formula	symmetry	method	shear modulus μ [GPa]	Young's modulus [GPa]	Poisson's ratio σ	density [g/cm^3]	modulus of hydrostatic compression [GPa]	universal anisotropy index A^U
YSc4In15	P4/mmm	r2SCAN	25.2	66.8	0.32	7.17	63.5	0.05
Ca5Pd4Au	P4/mmm	r2SCAN	25.8	67.7	0.31	6.24	60.0	0.02
Mn4GeAs3	Pmm2	r2SCAN	46.2	112	0.21	6.29	64.1	0.50
Ca2IrAu3Ga4	P-4m2	r2SCAN	35.0	94.0	0.34	9.81	99.0	0.48
Y3WO7	C222_1	r2SCAN+U	69.5	183	0.31	6.50	159	1.6
Nb2GaSb3	P-4m2	r2SCAN	84.0	205	0.22	8.40	122	0.16
MgZn3O4	Cm	r2SCAN	44.0	120	0.36	5.00	143	0.03
MgAu6Zn	P4/mmm	r2SCAN	21.8	62.2	0.42	15.5	136	0.69
V4GaSnC2	P-6m2	r2SCAN	106	261	0.24	6.88	165	0.07
Mg3Si6P8	P4_332	r2SCAN	34.2	85.3	0.25	2.26	56.4	0.27
C7H8BNO2	P212121	r2SCAN+rVV10	9.6	24.4	0.27	1.47	17.4	0.80
La2Ni	C2/m	r2SCAN	12.1	32.3	0.34	6.60	31.7	0.98
C6H7O2P	Pna21	r2SCAN+rVV10	5.5	14.4	0.30	1.55	11.9	2.9
Ca4Cu2Zn3	C2/m	r2SCAN	18.3	47.2	0.29	3.81	37.7	1.3
La3Ni2IrZn3	P-62m	r2SCAN	27.4	73.8	0.34	8.41	78.5	0.38
MnFe3As4	Pm	r2SCAN	70.4	161	0.14	7.37	74.4	0.31
La2Au4AlGe3	P-4m2	r2SCAN	39.8	106	0.33	10.4	101	0.50
Y2Bi2O	C2/m	r2SCAN+rVV10	30.4	77.5	0.28	7.97	55.0	0.92
As2SO6	P2_12_12	r2SCAN+rVV10	13.9	35.9	0.29	3.68	26.5	3.0
GaZr4N2S	P-6m2	r2SCAN	91.7	232	0.27	6.61	165	0.26
C3H4N3ORbS3	P-1	r2SCAN+rVV10	7.8	20.6	0.32	2.22	16.8	4.4
LuCu2Si2	I4/mmm	r2SCAN	79.2	197	0.25	7.92	128	0.15
BaFe(SO4)2	P-1	r2SCAN+U	29.4	71.3	0.21	3.90	40.9	0.37
Zr2CoRh	Pmn2_1	r2SCAN	43.7	119	0.36	8.27	140	0.52